{"formula": "rhombohedral Sc4IrAg2Zn", "sg": "R-3m", "case": "at 12 GPa", "xc": "r2SCAN meta-GGA", "change in volume [%]": -9.063}